orthorhombic AgIO3 [P212121, No. 19] by PBEsol → formation energy -0.28 eV per atom [measured: AgIO3 (Pca21): formation enthalpy = -171.1 kJ/mol (298 K)]
tetragonal Ra-Mn-Bi compound RaMn2Bi2 [I4/mmm, No. 139] by r²SCAN+rVV10 → formation energy -0.51 eV per atom
orthorhombic scandium iron silicide Sc3Fe2Si3 [Cmcm, No. 63] by PBE → formation energy -0.75 eV per atom
orthorhombic iron silicide FeSi [Pnma, No. 62] by r2SCAN → formation energy -0.18 eV per atom [measured: FeSi (P213): formation enthalpy = -19.2 kcal/mol, or -0.416 eV/atom (298 K, listed as formation energy)]
tetragonal strontium scandium thorium oxide SrSc2ThO6 [P4/mmm, No. 123] by r2SCAN → formation energy -3.61 eV per atom
monoclinic RbSbF6 [C2/m, No. 12] by PBE → formation energy -2.55 eV per atom
RbNaO2 [Pmmn] by r2SCAN → formation energy -1.14 eV per atom
rhombohedral copper nickel oxide Cu2Ni3O5 [R-3m, No. 166] by r2SCAN → formation energy -0.93 eV per atom